Relaxed structures from a DFT study of Bi on Si's site at the perfect 60° dislocation in Si (Fd-3m)

They can include metastable forms and reference structures, such as a clean host or a free molecule. Learned potentials proposed many of the starting structures, and made any amorphous part.

The defect in the dipole's cell (BiSi575, charge +1), relaxed in r2SCAN:
576
Lattice="18.2425 -18.9558 -1.0481 21.6862 18.9558 0.6063 0 0 15.3992" pbc="T T T"
Si 23.826 -0.41 -0.183
Si 25.963 0.439 -0.193
Si 17.627 -2.768 -0.061
Si 19.821 -16.198 0.008
Si 22.107 -15.401 0.021
Si 22.259 -5.929 0.049
Si 15.477 -3.602 0.006
Si 22.106 -3.564 -0.034
Si 24.315 -2.746 -0.014
Si 15.481 -15.431 0.064
Si 15.636 -13.081 0.133
Si 22.271 -13.033 0.07
Si 17.841 -12.25 0.087
Si 24.545 -12.271 0.111
Si 17.889 -9.892 0.106
Si 24.59 -9.877 0.108
Si 20.1 -9.087 0.081
Si 13.5 -6.834 0.144
Si 20.048 -6.725 0.05
Si 26.839 -6.65 0.122
Si 15.642 -5.953 0.086
Si 29.092 -3.303 0.14
Si 11.3 -3.18 0.142
Si 13.542 -9.151 0.173
Si 26.845 -9.076 0.167
Si 29.091 -5.757 0.185
Si 11.344 -9.881 0.341
Si 31.533 -2.63 0.349
Si 10.893 -0.932 0.331
Si 32.227 -0.321 0.444
Si 9.132 -6.141 0.481
Si 38.794 -0.421 0.509
Si 34.501 0.402 0.513
Si 6.917 -6.782 0.603
Si 9.145 -3.856 0.586
Si 34.947 2.736 0.727
Si 5.005 -2.732 0.754
Si 30.794 3.843 0.894
Si 33.026 6.77 0.878
Si 5.44 -0.4 0.968
Si 7.715 0.314 1.038
Si 1.145 0.415 0.972
Si 30.812 6.128 1
Si 8.4 2.622 1.133
Si 28.608 9.868 1.14
Si 29.045 0.915 1.15
Si 28.64 3.164 1.339
Si 10.84 3.288 1.341
Si 10.837 5.741 1.296
Si 26.447 6.817 1.336
Si 13.076 9.059 1.314
Si 26.411 9.135 1.307
Si 24.337 13.103 1.347
Si 17.629 5.863 1.433
Si 24.309 5.926 1.395
Si 19.892 6.435 1.434
Si 13.09 6.633 1.359
Bi 19.84 9.066 1.398
Si 15.328 9.873 1.373
Si 22.302 9.968 1.373
Si 15.376 12.266 1.37
Si 22.127 12.304 1.393
Si 17.648 13.028 1.411
Si 24.473 15.447 1.417
Si 15.604 2.699 1.495
Si 22.317 2.732 1.542
Si 17.812 3.504 1.516
Si 24.464 3.573 1.475
Si 17.828 15.398 1.46
Si 20.116 16.192 1.473
Si 13.969 -0.469 1.675
Si 20.54 -0.42 1.728
Si 16.108 0.368 1.663
Si 22.719 0.392 1.735
Si 27.185 -0.294 1.755
Si 18.756 -15.398 1.944
Si 18.756 -3.573 1.88
Si 25.544 -3.501 1.943
Si 14.374 -2.816 1.927
Si 20.94 -2.767 1.869
Si 16.52 -16.235 1.968
Si 18.928 -13.038 2.001
Si 21.166 -12.238 1.996
Si 21.217 -9.871 2.006
Si 16.796 -9.099 2.036
Si 23.454 -9.082 2.022
Si 16.738 -6.746 2.012
Si 23.418 -6.703 1.985
Si 18.922 -5.932 1.967
Si 25.652 -5.886 2.023
Si 12.362 -3.912 2.046
Si 27.783 -2.608 2
Si 14.576 -12.262 2.066
Si 14.612 -9.925 2.094
Si 27.967 -9.923 2.111
Si 30.221 -6.618 2.136
Si 12.436 -6.193 2.122
Si 32.509 -5.874 2.246
Si 10.242 -9.163 2.304
Si 32.634 -3.488 2.281
Si 34.981 -2.754 2.346
Si 31.167 0.714 2.265
Si 10.231 -6.863 2.366
Si 35.498 -0.424 2.434
Si 8.129 -2.949 2.547
Si 37.769 0.384 2.453
Si 5.874 -5.958 2.552
Si 5.942 -3.632 2.648
Si 33.955 3.617 2.669
Si 10.846 -0.899 2.776
Si 31.752 2.938 2.761
Si 34.056 5.946 2.774
Si 2.189 -0.392 2.898
Si 4.479 0.409 2.937
Si 8.569 -0.668 2.959
Si 4.952 2.745 2.994
Si 29.72 6.828 2.975
Si 29.705 9.131 3.037
Si 7.298 3.465 3.06
Si 7.417 5.856 3.093
Si 27.555 6.047 3.244
Si 9.705 6.597 3.197
Si 11.953 9.904 3.222
Si 25.351 9.942 3.241
Si 12.145 2.62 3.323
Si 14.277 5.871 3.307
Si 23.202 6.717 3.314
Si 16.419 9.064 3.332
Si 23.189 9.075 3.333
Si 25.353 12.269 3.262
Si 21.019 13.039 3.341
Si 25.562 2.793 3.419
Si 14.392 3.486 3.386
Si 27.647 3.722 3.371
Si 21.034 5.861 3.407
Si 16.514 6.682 3.357
Si 18.758 12.289 3.356
Si 21.189 15.401 3.389
Si 23.436 16.227 3.372
Si 12.69 0.302 3.503
Si 18.99 2.734 3.467
Si 21.187 3.51 3.465
Si 18.595 9.948 3.534
Si 17.22 -0.433 3.632
Si 19.384 0.388 3.625
Si 23.93 -0.398 3.684
Si 26.094 0.484 3.685
Si 22.109 -3.558 3.815
Si 17.634 -2.774 3.796
Si 24.325 -2.745 3.838
Si 19.821 -16.194 3.859
Si 15.465 -15.43 3.9
Si 22.103 -15.393 3.871
Si 22.27 -13.028 3.919
Si 17.84 -12.252 3.934
Si 20.1 -9.086 3.929
Si 20.049 -6.722 3.897
Si 15.641 -5.96 3.942
Si 22.262 -5.925 3.897
Si 15.487 -3.606 3.852
Si 11.223 -2.999 3.856
Si 15.63 -13.076 3.971
Si 24.543 -12.267 3.958
Si 17.888 -9.892 3.953
Si 24.588 -9.875 3.956
Si 26.843 -9.076 4.016
Si 13.513 -6.874 4.049
Si 26.835 -6.652 3.97
Si 29.084 -5.761 4.032
Si 29.077 -3.311 3.981
Si 13.546 -9.184 4.053
Si 11.341 -9.904 4.197
Si 31.5 -2.635 4.188
Si 32.057 -0.3 4.205
Si 9.142 -6.095 4.319
Si 34.4 0.414 4.322
Si 6.929 -6.754 4.446
Si 9.138 -3.797 4.412
Si 38.805 -0.424 4.365
Si 5.019 -2.744 4.621
Si 34.922 2.738 4.559
Si 33.016 6.744 4.736
Si 1.133 0.422 4.817
Si 30.802 3.785 4.77
Si 5.536 -0.42 4.858
Si 30.803 6.083 4.863
Si 7.88 0.289 4.976
Si 8.431 2.625 4.994
Si 28.62 9.894 4.989
Si 26.431 6.857 5.133
Si 26.421 9.168 5.142
Si 10.853 3.294 5.201
Si 10.841 5.744 5.15
Si 24.303 5.939 5.243
Si 13.09 6.633 5.213
Si 13.061 9.059 5.175
Si 15.305 9.865 5.249
Si 22.054 9.89 5.233
Si 15.38 12.26 5.227
Si 24.316 13.071 5.212
Si 15.608 2.719 5.344
Si 28.718 2.984 5.325
Si 24.452 3.583 5.331
Si 17.667 5.897 5.293
Si 19.877 6.695 5.292
Si 19.847 9.064 5.307
Si 22.104 12.248 5.254
Si 17.647 13.05 5.285
Si 17.826 15.409 5.321
Si 24.476 15.425 5.282
Si 20.115 16.192 5.325
Si 22.313 2.728 5.401
Si 17.824 3.53 5.369
Si 13.843 -0.506 5.498
Si 16.009 0.371 5.499
Si 20.552 -0.422 5.56
Si 22.72 0.391 5.557
Si 18.761 -3.576 5.734
Si 20.943 -2.768 5.72
Si 27.247 -0.321 5.679
Si 16.505 -16.229 5.81
Si 18.748 -15.4 5.793
Si 21.163 -12.241 5.847
Si 23.413 -6.707 5.836
Si 18.93 -5.933 5.818
Si 12.293 -3.739 5.81
Si 25.54 -3.511 5.797
Si 14.38 -2.814 5.764
Si 18.923 -13.041 5.851
Si 14.594 -12.275 5.922
Si 21.213 -9.873 5.856
Si 16.802 -9.097 5.886
Si 23.451 -9.087 5.872
Si 16.747 -6.743 5.862
Si 12.39 -6.064 5.938
Si 25.647 -5.893 5.875
Si 27.785 -2.639 5.859
Si 14.632 -9.95 5.954
Si 27.962 -9.919 5.963
Si 30.22 -6.611 5.985
Si 10.249 -9.144 6.147
Si 32.507 -5.864 6.092
Si 32.632 -3.472 6.123
Si 10.225 -6.842 6.206
Si 34.975 -2.738 6.195
Si 35.457 -0.405 6.248
Si 31.369 0.658 6.222
Si 37.748 0.39 6.285
Si 5.887 -5.955 6.407
Si 8.188 -2.949 6.42
Si 29.091 0.883 6.405
Si 5.984 -3.625 6.512
Si 33.999 3.627 6.532
Si 31.814 2.939 6.634
Si 34.074 5.952 6.629
Si 2.169 -0.39 6.728
Si 4.439 0.419 6.746
Si 4.95 2.749 6.835
Si 29.711 6.849 6.815
Si 8.77 -0.725 6.916
Si 7.297 3.479 6.9
Si 7.414 5.865 6.938
Si 29.713 9.149 6.881
Si 9.703 6.603 7.046
Si 27.576 3.892 7.135
Si 27.506 6.174 7.06
Si 23.149 9.084 7.147
Si 11.944 9.909 7.077
Si 25.333 9.915 7.087
Si 25.367 12.251 7.116
Si 12.149 2.59 7.181
Si 14.39 3.48 7.238
Si 14.276 5.865 7.159
Si 21.019 5.909 7.218
Si 16.51 6.684 7.2
Si 23.201 6.73 7.169
Si 16.471 9.064 7.163
Si 18.708 9.864 7.201
Si 18.769 12.234 7.189
Si 21.008 13.033 7.184
Si 21.182 15.393 7.238
Si 23.419 16.229 7.214
Si 18.996 2.741 7.314
Si 25.564 2.792 7.256
Si 21.181 3.546 7.303
Si 17.221 -0.423 7.447
Si 12.753 0.277 7.426
Si 23.826 -0.411 7.523
Si 19.398 0.393 7.455
Si 25.962 0.441 7.508
Si 17.628 -2.765 7.639
Si 19.82 -16.199 7.707
Si 22.106 -15.401 7.721
Si 22.258 -5.929 7.749
Si 15.478 -3.599 7.707
Si 22.106 -3.564 7.667
Si 24.315 -2.746 7.688
Si 15.481 -15.429 7.764
Si 15.636 -13.079 7.833
Si 22.27 -13.034 7.77
Si 24.544 -12.271 7.81
Si 17.842 -12.25 7.787
Si 17.889 -9.891 7.805
Si 24.585 -9.877 7.808
Si 20.1 -9.087 7.781
Si 13.502 -6.833 7.844
Si 20.047 -6.725 7.75
Si 26.837 -6.65 7.821
Si 15.643 -5.951 7.786
Si 29.091 -3.302 7.839
Si 11.3 -3.179 7.842
Si 13.546 -9.151 7.873
Si 26.838 -9.076 7.866
Si 29.088 -5.755 7.885
Si 11.349 -9.881 8.041
Si 31.53 -2.627 8.048
Si 10.893 -0.931 8.03
Si 32.226 -0.319 8.143
Si 9.132 -6.141 8.181
Si 38.793 -0.42 8.209
Si 34.499 0.411 8.213
Si 6.917 -6.782 8.302
Si 9.145 -3.856 8.286
Si 34.946 2.742 8.426
Si 4.992 -2.744 8.454
Si 30.795 3.843 8.594
Si 33.027 6.77 8.577
Si 5.435 -0.409 8.667
Si 7.71 0.31 8.737
Si 1.144 0.415 8.671
Si 30.813 6.128 8.699
Si 8.398 2.619 8.832
Si 28.602 9.868 8.839
Si 29.045 0.915 8.85
Si 28.641 3.163 9.038
Si 10.839 3.287 9.041
Si 10.836 5.74 8.995
Si 26.44 6.818 9.036
Si 13.076 9.059 9.013
Si 26.403 9.136 9.007
Si 24.305 13.072 9.047
Si 17.675 5.907 9.132
Si 24.299 5.934 9.095
Si 13.087 6.633 9.059
Si 19.885 6.706 9.131
Si 19.841 9.07 9.099
Si 15.332 9.864 9.073
Si 22.05 9.881 9.075
Si 22.099 12.241 9.093
Si 15.384 12.26 9.07
Si 17.657 13.031 9.11
Si 24.459 15.423 9.116
Si 15.62 2.721 9.195
Si 22.312 2.743 9.242
Si 17.828 3.541 9.215
Si 24.46 3.581 9.174
Si 17.827 15.399 9.159
Si 20.114 16.194 9.173
Si 13.975 -0.46 9.374
Si 20.54 -0.418 9.427
Si 16.114 0.385 9.363
Si 22.717 0.399 9.435
Si 27.185 -0.294 9.455
Si 18.756 -15.397 9.644
Si 18.756 -3.571 9.58
Si 25.544 -3.504 9.643
Si 14.378 -2.809 9.626
Si 20.941 -2.765 9.569
Si 16.52 -16.234 9.667
Si 18.927 -13.038 9.701
Si 21.166 -12.238 9.696
Si 21.216 -9.871 9.706
Si 16.797 -9.098 9.736
Si 23.453 -9.082 9.723
Si 16.738 -6.746 9.711
Si 23.417 -6.703 9.685
Si 18.922 -5.931 9.667
Si 25.651 -5.887 9.723
Si 12.366 -3.908 9.745
Si 27.782 -2.608 9.7
Si 14.577 -12.261 9.766
Si 14.614 -9.925 9.795
Si 27.961 -9.924 9.807
Si 30.22 -6.618 9.832
Si 12.438 -6.19 9.821
Si 32.508 -5.874 9.938
Si 10.246 -9.162 10.002
Si 32.632 -3.487 9.978
Si 34.977 -2.744 10.037
Si 31.167 0.715 9.966
Si 10.234 -6.862 10.065
Si 35.496 -0.417 10.131
Si 5.87 -5.96 10.25
Si 8.127 -2.95 10.246
Si 37.768 0.386 10.152
Si 5.94 -3.634 10.347
Si 33.955 3.618 10.37
Si 10.846 -0.898 10.475
Si 31.752 2.938 10.461
Si 34.056 5.947 10.474
Si 2.189 -0.394 10.596
Si 4.478 0.407 10.635
Si 8.569 -0.668 10.658
Si 4.951 2.744 10.693
Si 29.719 6.828 10.674
Si 29.709 9.13 10.73
Si 7.297 3.464 10.758
Si 7.415 5.855 10.792
Si 27.554 6.047 10.94
Si 9.703 6.597 10.896
Si 11.944 9.904 10.912
Si 25.315 9.939 10.924
Si 12.147 2.621 11.021
Si 14.28 5.873 11.003
Si 16.514 6.689 11.04
Si 23.192 6.727 11.018
Si 16.473 9.069 11.003
Si 23.144 9.081 10.99
Si 18.711 9.867 10.997
Si 18.772 12.237 11.028
Si 25.349 12.265 10.956
Si 21.013 13.036 11.024
Si 25.562 2.795 11.115
Si 14.393 3.49 11.083
Si 21.176 3.55 11.146
Si 27.648 3.722 11.07
Si 21.01 5.91 11.059
Si 21.19 15.397 11.085
Si 23.434 16.224 11.069
Si 12.69 0.304 11.202
Si 18.993 2.741 11.16
Si 17.221 -0.428 11.33
Si 19.385 0.394 11.323
Si 23.931 -0.401 11.378
Si 26.094 0.486 11.383
Si 22.109 -3.558 11.515
Si 17.635 -2.771 11.495
Si 24.326 -2.747 11.536
Si 19.821 -16.194 11.558
Si 15.465 -15.43 11.6
Si 22.103 -15.393 11.569
Si 22.27 -13.028 11.619
Si 17.84 -12.252 11.634
Si 20.1 -9.087 11.629
Si 20.049 -6.722 11.596
Si 15.641 -5.958 11.641
Si 22.262 -5.925 11.597
Si 15.489 -3.604 11.551
Si 11.224 -2.998 11.555
Si 15.63 -13.077 11.671
Si 24.543 -12.267 11.658
Si 17.889 -9.892 11.654
Si 24.588 -9.875 11.656
Si 26.843 -9.077 11.715
Si 13.514 -6.873 11.748
Si 26.835 -6.653 11.67
Si 29.084 -5.761 11.729
Si 29.077 -3.311 11.68
Si 13.546 -9.183 11.753
Si 11.341 -9.904 11.896
Si 31.5 -2.636 11.887
Si 32.057 -0.3 11.905
Si 9.143 -6.095 12.017
Si 34.4 0.414 12.023
Si 6.93 -6.754 12.141
Si 9.139 -3.797 12.109
Si 38.805 -0.424 12.063
Si 5.019 -2.744 12.32
Si 34.922 2.737 12.26
Si 33.016 6.744 12.436
Si 1.133 0.422 12.514
Si 30.802 3.785 12.47
Si 5.536 -0.42 12.557
Si 30.803 6.083 12.561
Si 7.88 0.289 12.675
Si 8.431 2.625 12.692
Si 28.62 9.894 12.676
Si 10.841 5.744 12.849
Si 26.431 6.857 12.83
Si 26.421 9.167 12.811
Si 10.853 3.294 12.898
Si 24.302 5.938 12.935
Si 13.089 6.634 12.906
Si 13.06 9.059 12.854
Si 19.847 9.064 12.895
Si 15.305 9.866 12.9
Si 22.055 9.89 12.92
Si 22.105 12.248 12.937
Si 15.38 12.26 12.917
Si 17.647 13.05 12.937
Si 24.316 13.071 12.906
Si 15.608 2.719 13.041
Si 28.718 2.983 13.024
Si 24.451 3.582 13.028
Si 17.667 5.898 12.975
Si 19.877 6.696 12.977
Si 17.826 15.409 13
Si 24.476 15.425 12.979
Si 20.115 16.192 13.018
Si 22.312 2.728 13.07
Si 17.824 3.53 13.063
Si 13.842 -0.506 13.196
Si 16.009 0.371 13.197
Si 22.72 0.39 13.245
Si 20.552 -0.422 13.256
Si 18.761 -3.576 13.433
Si 20.943 -2.768 13.419
Si 27.248 -0.321 13.377
Si 16.505 -16.231 13.51
Si 18.748 -15.401 13.493
Si 21.163 -12.242 13.547
Si 23.414 -6.707 13.536
Si 18.93 -5.934 13.518
Si 12.293 -3.739 13.509
Si 25.54 -3.512 13.496
Si 14.38 -2.814 13.463
Si 18.923 -13.041 13.551
Si 14.594 -12.276 13.622
Si 21.214 -9.874 13.556
Si 16.801 -9.097 13.586
Si 23.452 -9.087 13.573
Si 16.746 -6.743 13.562
Si 12.389 -6.064 13.637
Si 25.648 -5.894 13.575
Si 27.786 -2.64 13.558
Si 14.63 -9.95 13.654
Si 27.968 -9.918 13.66
Si 30.221 -6.612 13.682
Si 10.245 -9.144 13.844
Si 32.508 -5.864 13.784
Si 32.634 -3.473 13.82
Si 10.224 -6.841 13.905
Si 34.98 -2.748 13.886
Si 35.459 -0.412 13.945
Si 31.369 0.657 13.922
Si 37.749 0.388 13.983
Si 5.892 -5.953 14.104
Si 8.191 -2.949 14.118
Si 29.091 0.883 14.105
Si 5.987 -3.623 14.21
Si 33.999 3.625 14.233
Si 31.813 2.938 14.334
Si 34.073 5.951 14.329
Si 2.168 -0.388 14.426
Si 4.439 0.42 14.445
Si 4.95 2.751 14.534
Si 29.712 6.849 14.513
Si 8.771 -0.725 14.615
Si 7.298 3.48 14.599
Si 7.415 5.866 14.637
Si 29.708 9.149 14.574
Si 9.705 6.604 14.745
Si 18.591 9.947 14.663
Si 27.575 3.891 14.833
Si 27.507 6.173 14.756
Si 16.415 9.06 14.833
Si 23.198 9.077 14.803
Si 11.954 9.909 14.768
Si 25.371 9.917 14.768
Si 25.373 12.256 14.809
Si 12.147 2.588 14.879
Si 14.388 3.475 14.935
Si 14.272 5.863 14.856
Si 21.041 5.862 14.872
Si 16.509 6.677 14.883
Si 23.211 6.72 14.873
Si 18.755 12.285 14.861
Si 21.015 13.034 14.867
Si 21.181 15.396 14.934
Si 23.421 16.231 14.911
Si 18.993 2.734 15.007
Si 25.564 2.789 14.953
Si 21.191 3.509 14.985
Si 17.219 -0.428 15.144
Si 12.753 0.275 15.125
Si 19.396 0.387 15.153
